Computed values

Calculations on a Cr-for-In substitution in zinc-blende indium phosphide (F-43m) (neutral, 3 unpaired electrons) with r²SCAN + T-matrix and Boltzmann transport (remark: this method missed its lab check; leaves out scattering by the defect's spin or reorientation; rough, as its electronic state depends on the k-points) yield a 300 K lattice thermal conductivity at a defect density of 1E17 cm-3 of 63.3 W/m·K, a 300 K lattice thermal conductivity at a defect density of 1E18 cm-3 of 57.0 W/m·K, a lattice thermal conductivity at room temperature for a defect concentration of 1 × 10¹⁹ cm⁻³ of 35.6 W/m·K and a lattice heat conductivity for 1 × 10²⁰ defects per cubic centimetre at room temperature of 12.1 W/m·K.
With r²SCAN+rVV10, we obtain for Sc-substituted polar orthorhombic HfO2 with Sc on 6.25% of cation sites and 1.56% of the O sites vacant to compensate it (clamped to the polar phase's (111) plane at -3% biaxial strain, in its own lowest orientation, one quasi-random Hf30Sc2O63 cell) (remark: not checked against measurements) an energy above the polar Pca2_1 film of -1.6 meV per formula unit.
With r²SCAN+rVV10, we obtain for substitutional Mn on a Si site at the C54 TiSi2(001)/bilayer graphene coincidence interface (one solute atom per 0.59 nm², matched at 1:4 surface cells, rotated by 0.1°, graphene strained by -2.8% and -3.4%, with a the shortest axis and c the longest) (remark: the same calculation in r2SCAN missed its lab check; an idealized interface, with no sites tried inside the graphene; the fracture surfaces are metastable) a Rice-Wang ΔW_sep per solute, solute retained on the cleaved TiSi2 surface (< 0 embrittling) of 0.04 eV and a change in work of separation per unit area, solute on the TiSi2 fracture surface of 0.01 J/m2.
Calculations on the etch step CF3I(g) → CF2 (on 1 Al) + F (on 1 Al) + I (on 1 Al), where the CF2 is held only through its F, with no bond from its C to the surface (CF3I breaking its C-I bond) on bare AlN(10-10) (0.93 nm² cell) with HSE06-D3(BJ)//r²SCAN+rVV10 (remark: not checked against measurements) yield an adsorption energy E_ads before reaction (negative = exothermic) of -1.25 eV.
With LC-ωPBE-D3(BJ)/SMD//B3LYP-D4, we obtain for the breaking of the Sn-O bond in a cluster model of SnO2, Sn(OH)3-OSn(OH)3, on reaction with H3PO4 in the aqueous phase (2 further explicit waters, etchant at 1 mol/L, a path on which the metal first binds the new group) (remark: this method missed its lab check; no saddle was found, so a constrained structure stands in for it; includes the metal's uptake of water; the metal may hold too few waters; forms with a further bridge, which can be much lower, were left out) a G_rel(TS2) at 25 °C (Sn–O bond making, isolated reactants = 0) of -100.1 kJ mol⁻¹ and a Gibbs free energy change from the isolated reactants to transition state 3 (tin–oxygen bond scission) at 25 °C of -66.7 kJ mol⁻¹.
With optB88-vdW//rev-vdW-DF2, we obtain for the reaction Ta(CH3O)4N* → Ta(CH3O)3N* + CH3O* on N-terminated ε-TaN(10-11) (remark: this method puts whole depositions too far uphill) a surface reaction energy ΔE, each adsorbate in its own cell of -1.17 eV.
Calculations on a Si atom (bonded to 1 O at 1.77 Å, 2 Si at 2.42 to 2.43 Å and 1 Hf at 3.08 Å; 1.3 Å from the defect's centre; 0.1 Å into the Si from the interface) at an O vacancy (charge 0; 1.0 Å into the amorphous HfO2 from the interface) in a stack of HfO2 on Si(001) with r²SCAN ΔSCF on HSE06 geometries (remark: atoms' shifts narrowly missed their lab check; one small model of the interface; the frozen core made Si's shifts 12% too large in test molecules) yield a Si 2p XPS chemical shift from the mean binding energy inside the defect-free silicon of 0.83 eV.
Calculations on an O atom (bonded to 2 Ga and 1 Zn at 1.83 to 2.02 Å) in amorphous gallium-zinc oxide (2:1 Ga:Zn) (defect-free, quenched sample 7) with LAK on r²SCAN geometries (remark: such values missed their lab check; a learned potential made the glass) yield a NQCC C_Q for ¹⁷O of 4.69 MHz.
With r²SCAN with semicore states, we obtain for an O atom (bonded to 3 In at 2.04 to 2.09 Å) (the lower in coupling of 2 such) in amorphous indium-zinc oxide (2:1 In:Zn) (defect-free, quenched sample 3) (remark: such values missed their lab check; a learned potential made the glass) a NQCC C_Q for ¹⁷O of 5.04 MHz.
Calculations on the reaction Ru(cymene)(chd)* + O* → Ru(cyclo[C(C(CH3)2)CHCHC(CH3)CHCH])(chd)* + OH* on Ru(0001) precovered with 7.5 O per nm² (1.59 nm² cell, chd: 1,3-cyclohexadiene, cymene: p-cymene) with optB88-vdW//rev-vdW-DF2 (remark: the same calculation in rev-vdW-DF2 missed its lab check on clean surfaces' barriers; it binds differently on the clean surface; the clean surface's cell may differ in width) yield a difference in gas-referenced transition-state energy between the covered and clean surfaces (covered − clean) of 0.36 eV.
Calculations on a surface O atom (bonded to H and 2 Al; level with the adsorbate-free surface's top heavy atom) beside reacted EtSH (split into C2H5S (on Al) and H (on O)) on bare a-Al2O3 (coverage 0.90 per nm²) with HSE06 ΔSCF on r²SCAN+rVV10 geometries (remark: its lab check passed, but had no case like this; one small patch, and a learned potential made the glass; other products may be lower) yield an EB(O 1s) (adsorbate-free surface E_vac = 0, calibrated to one experimental line) of 538.78 eV and a ΔEB(O 1s) relative to the substrate line of 1.96 eV.
Calculations on the transition state of the gas-phase ligand exchange TaH3Cp2 + AlCl3 → TaH3CpCl + AlCpCl2 (singlet path, step 2 of 2) with ωB97X-D3(BJ) yield a r(Al–C) for the bond made in the reaction of 2.03 Å and a Mayer bond index of the Al-C bond that the reaction creates of 0.98.